Within r2SCAN+rVV10 with HSE06 band edges, MgF2 (110) (P4_2/mnm) grown on Bi2O2Se (101) (I4/mmm) is found to have a valence band offset (film relative to the substrate) of -5.77 eV and a conduction band offset (film relative to the substrate) of 2.91 eV.
Within r2SCAN+rVV10 with HSE06 band edges, ZrO2 (110) (Pca2_1) grown on CdS (110) (F-43m) is found to have a valence band offset (film relative to the substrate) of -1.30 eV and a conduction band offset (film relative to the substrate) of 2.10 eV.
Within r2SCAN+rVV10 with HSE06 band edges, PbTe (110) (Fm-3m) grown on CdZnTe2 (100) (P-4m2) [zincblende (110)], fit 3 is found to have a valence band offset (film relative to the substrate) of 0.193 eV and a conduction band offset (film relative to the substrate) of -0.951 eV.
Within r2SCAN+rVV10 with HSE06 band edges, ThO2 (110) (Fm-3m) grown on GaP (110) (F-43m) is found to have a valence band offset (film relative to the substrate) of -3.19 eV and a conduction band offset (film relative to the substrate) of 0.626 eV.
SiO2 (001) (P4_12_12) grown on HfO2 (100) (P4_2/nmc), fit 3 was studied in r2SCAN+rVV10 with HSE06 band edges, where its valence band offset (film relative to the substrate) equals -0.903 eV and its conduction band offset (film relative to the substrate) equals 0.348 eV.
Fm-3m BaF2(110) on P3221 SiO2(10-11), fit 2 was studied in r2SCAN+rVV10 with HSE06 band edges, where its valence band offset (film relative to the substrate) equals -1.23 eV and its conduction band offset (film relative to the substrate) equals -0.254 eV.
InAs (100) (F-43m) grown on Si (100) (Fd-3m) was studied in r2SCAN+rVV10 with HSE06 band edges, where its valence band offset (film relative to the substrate) equals -0.00800 eV and its conduction band offset (film relative to the substrate) equals -0.833 eV. In the lab, the interface of Si with InAs shows a valence band offset of 0.15 eV (Si's edge is the higher, (110) face, amorphous Si on InAs(110), photoemission).
Li3Sb (110) (Fm-3m) grown on OsSi (110) (P2_13) was studied in r2SCAN+rVV10 with HSE06 band edges, where its valence band offset (film relative to the substrate) equals -0.601 eV and its conduction band offset (film relative to the substrate) equals -0.367 eV.
Within r2SCAN+rVV10 with HSE06 band edges, Fm-3m SnTe(100) on I4/mmm Rb2CaH4(001) is found to have a valence band offset (film relative to the substrate) of 2.42 eV and a conduction band offset (film relative to the substrate) of -1.76 eV.
YAlO3 (100) (Pnma) grown on La2Hf2O7 (110) (Fd-3m), fit 2 was studied in r2SCAN+rVV10 with HSE06 band edges, where its valence band offset (film relative to the substrate) equals -0.858 eV and its conduction band offset (film relative to the substrate) equals 0.594 eV.
Within r2SCAN+rVV10 with HSE06 band edges, KBr (110) (Fm-3m) grown on YPtSb (110) (F-43m), fit 3 is found to have a valence band offset (film relative to the substrate) of -4.45 eV and a conduction band offset (film relative to the substrate) of 0.420 eV.
Within r2SCAN+rVV10 with HSE06 band edges, Fm-3m KF(100) on Fm-3m BaO(100) is found to have a valence band offset (film relative to the substrate) of -4.00 eV and a conduction band offset (film relative to the substrate) of 1.18 eV.
Within r2SCAN+rVV10 with HSE06 band edges, C2/c LuNbO4(010) on P42/nmc ZrO2(001) is found to have a valence band offset (film relative to the substrate) of 0.226 eV and a conduction band offset (film relative to the substrate) of -0.264 eV.
Within r2SCAN+rVV10 with HSE06 band edges, ZrSiO4 (100) (I4_1/amd) grown on TiO2 (110) (P4_2/mnm) is found to have a valence band offset (film relative to the substrate) of -1.59 eV and a conduction band offset (film relative to the substrate) of 1.52 eV.
Bi2Al4O9 (001) (Pbam) grown on Pb2ZrTiO6 (110) (I4mm) [perovskite (100)] was studied in r2SCAN+rVV10 with HSE06 band edges, where its valence band offset (film relative to the substrate) equals -0.0327 eV.
BaZrO3 (100) (Pm-3m) grown on Ba3In2O6 (001) (I4/mmm) was studied in r2SCAN+rVV10 with HSE06 band edges, where its valence band offset (film relative to the substrate) equals -0.529 eV and its conduction band offset (film relative to the substrate) equals 2.03 eV.
Cu2O (111) (Pn-3m) grown on Ba3As2O8 (0001) (R-3m) was studied in r2SCAN+rVV10 with HSE06 band edges, where its valence band offset (film relative to the substrate) equals 2.96 eV and its conduction band offset (film relative to the substrate) equals -1.36 eV.
LiF (100) (Fm-3m) grown on LiH (100) (Fm-3m) was studied in r2SCAN+rVV10 with HSE06 band edges, where its valence band offset (film relative to the substrate) equals -4.89 eV and its conduction band offset (film relative to the substrate) equals 3.00 eV.
Within r2SCAN+rVV10 with HSE06 band edges, Cu2CdSnTe4 (001) (I-42m) grown on PbS (100) (Fm-3m) is found to have a valence band offset (film relative to the substrate) of 0.346 eV and a conduction band offset (film relative to the substrate) of 0.415 eV.
Within r2SCAN+rVV10 with HSE06 band edges, LiBr (100) (Fm-3m) grown on AlP (100) (F-43m) is found to have a valence band offset (film relative to the substrate) of -2.71 eV and a conduction band offset (film relative to the substrate) of 1.16 eV.
Within r2SCAN+rVV10 with HSE06 band edges, F-43m CdS(110) on I4mm BaSrTi2O6(100) [perovskite (110)] is found to have a valence band offset (film relative to the substrate) of 0.992 eV and a conduction band offset (film relative to the substrate) of -0.203 eV.
P3121 BeF2(10-11) on P4/nmm LaOF(100) was studied in r2SCAN+rVV10 with HSE06 band edges, where its valence band offset (film relative to the substrate) equals -5.06 eV and its conduction band offset (film relative to the substrate) equals -0.389 eV.
GaSe (0001) (P6_3/mmc) grown on ScAl3N4 (010) (Cm) [wurtzite (11-20)] was studied in r2SCAN+rVV10 with HSE06 band edges, where its valence band offset (film relative to the substrate) equals 0.593 eV and its conduction band offset (film relative to the substrate) equals -2.65 eV.
Dy2O3 (110) (Ia-3) grown on CaF2 (110) (Fm-3m) was studied in r2SCAN+rVV10 with HSE06 band edges (remark: 4f levels left out), where its valence band offset (film relative to the substrate) equals 2.87 eV and its conduction band offset (film relative to the substrate) equals -1.13 eV.